With r2SCAN+rVV10+SOC, we obtain for the (110) surface of Sc3In2Te6 (space group C2/m) (11.9 Å film) (remark: doubtful: it includes the strain energy of another functional's geometry) a surface energy of 0.49 J/m2.

Calculations on the mu-phase Ta7Fe6 (10-11) surface (d_slab = 8.4 Å) with DFT-PBEsol yield a surface energy of 3.37 J/m2.

Calculations on the (100) surface of BaZrIr (space group P4/nmm) (7.0 Å film) with DFT-r2SCAN yield a surface energy of 1.10 J/m2.

Calculations on the Cs2ZnSnTe4 (100) surface (space group I-42m, No. 121) (d_slab = 4.5 Å) with DFT-r2SCAN yield a surface energy of 0.20 J/m2.

Calculations on the (101) surface of Sc5Pd4Al (space group P4/mmm) (9.7 Å film) with DFT-PBEsol yield a surface energy of 1.76 J/m2.

Calculations on the PtCu3 (0001) surface (space group P63/mmc, No. 194) (d_slab = 4.2 Å) with MACE-MPA-0 (machine-learned potential) yield a surface energy of 1.27 J/m2.

With PET-MAD-S 1.6 (machine-learned potential), we obtain for the LuB2C (010) surface (space group Pbam, No. 55) (d_slab = 13.5 Å) a surface energy of 2.81 J/m2.

With DFT-PBEsol, we obtain for the TaCo (010) surface (space group Cmcm, No. 63) (d_slab = 12.4 Å) a surface energy of 3.02 J/m2.

Calculations on the Cu7Al (11-20) surface (space group R-3m, No. 166) (d_slab = 6.4 Å) with EAM (force field) yield a surface energy of 1.64 J/m2.

With rev-vdW-DF2, we obtain for the Hf2CSb (11-20) surface (space group R-3m, No. 166) (d_slab = 5.1 Å) (remark: doubtful: it includes the strain energy of another functional's geometry) a surface energy of 2.01 J/m2.

Calculations on the HfCo2P2 (11-20) surface (space group P-3m1, No. 164) (d_slab = 12.7 Å) with DFT-HSE06 (remark: doubtful: it includes the strain energy of another functional's geometry) yield a surface energy of 2.05 J/m2.

With WC, we obtain for the HfTi2N (100) surface (space group Cmmm, No. 65) (d_slab = 11.4 Å) (remark: doubtful: it includes the strain energy of another functional's geometry) a surface energy of 2.12 J/m2.

Calculations on the PdCu5 (100) surface (space group Cmmm, No. 65) (d_slab = 7.3 Å) with MEAM (force field) yield a surface energy of 1.46 J/m2.

Calculations on the (110) surface of Ba2SrMg (space group P4/mmm) (12.2 Å film) with DFT-HSE06 (remark: doubtful: it includes the strain energy of another functional's geometry) yield a surface energy of 0.36 J/m2.

Calculations on the NiBiTe (11-20) surface (space group P3m1, No. 156) (d_slab = 4.0 Å) with DFT (LDA) (remark: doubtful: it includes the strain energy of another functional's geometry) yield a surface energy of 0.65 J/m2.

With DFT-r2SCAN, we obtain for the Pd2CuAl3 (101) surface (space group P4/mmm, No. 123) (d_slab = 8.6 Å) a surface energy of 1.81 J/m2.